DFT results

When PtPd6Ag2 (space group C2/m) is calculated with PET-MAD-S 1.6 (machine-learned potential), the bulk modulus is 155 GPa.
When a neutral Ta-on-Zn antisite defect (next to 6 Zn and 8 Zr) in tetragonal intermetallic Zr5TaZn4 (space group P4/mmm) (40 atoms per supercell, pure elements as reference) is calculated with PET-OMat-S (machine-learned potential), the defect formation energy is 0.9 eV.
When a (010) film of BeHg4Te5 (about 9 Å thick (on the ordered crystal's own axes)) is calculated with WC, the electron affinity is 4.0 eV.
When the (110) surface of CoCu2Al2 (space group I4mm) (4.2 Å film) is calculated with r²SCAN, the computed band gap is 0.0 eV.
We ran HSE06 on a neutral missing N atom (site 4 of 7) in trigonal Al2 Ga6 N7 P1 (space group P3m1) (48 atoms per supercell, pure elements as reference) (remark: doubtful: it includes the strain energy of another functional's geometry) and found that its defect formation energy is 4.1 eV.
When a neutral O self-interstitial in monoclinic calcium zirconium titanium oxide (CaZrTi2O7) (space group C2) (33 atoms per supercell, pure elements as reference) is calculated with r2SCAN+D3(BJ), the defect formation energy is 0.6 eV.
We ran LDA on a neutral Ga-on-N antisite defect in hexagonal Ga1 N2 P1 Zr4 (space group P-6m2) (32-atom supercell) and found that its density of states within about 0.4 eV of the Fermi level is 0.301 states/eV per atom.
When the (100) orthorhombic intermetallic Ta2NbWRu2 surface (space group Cmmm) (4.4 Å thick) is calculated with r²SCAN, the work function is 4.4 eV.
We ran r²SCAN on cubic S3 Si1 Sr1 (space group Pm-3m) and found that its lattice constant a is 4.654 Å, its density is 3.491 g/cm³, its mean distance to the nearest neighbour is 2.520 Å and its mean distance from Si to its 6 nearest neighbours is 2.327 Å.
When rhombohedral intermetallic Ti2Co3Pt3 (space group R-3m) is calculated with LDA (VWN), the net moment is 0.3 μB per atom.
We ran r²SCAN on monoclinic magnesium lutetium titanium oxide (MgLu2TiO6) (space group P2_1/c) and found that its mean electron mass is 1.95 electron masses.
We ran r²SCAN on Si on the Te site (4-fold site) in tetragonal digallium pentatelluride (space group I4/m) (1-in-20 replacement) and found that its lattice constant a is 8.093 Å, its lattice constant c is 6.903 Å, its mean distance from the doped site to its 4 nearest neighbours is 2.910 Å and its change in volume per atom is -1.477 %.
When the (100) facet of tetragonal yttrium nickel antimonide (YNi4Sb2) (space group P4_2/mnm) (11.1 Å thick) is calculated with PBEsol (remark: doubtful: the cells may differ in a second way, such as a distortion that only some of them made, so their differences needn't come from the stated change), the surface energy is 1.3 J/m².
We ran r²SCAN on the (100) orthorhombic As1 Cr1 Te1 surface (space group Pca2_1) (6.3 Å thick) and found that its ionization potential is 5.3 eV.
When the (100) facet of orthorhombic hafnium molybdenum nitride (HfMoN2) (space group Pnma) (8.1 Å thick) is calculated with BLYP (remark: doubtful: the cell's symmetry or starting geometry may have kept it from a lower structure), the work function is 3.7 eV.
We ran r2SCAN+SOC on a neutral In-on-Ag antisite defect (site 2 of 2) in orthorhombic intermetallic Sr5Ag2In (space group Fmmm) (32-atom supercell) (remark: doubtful: a label or description may not fit the structure that was computed) and found that its density of states within about 0.4 eV of the Fermi level is 0.754 states/eV per atom.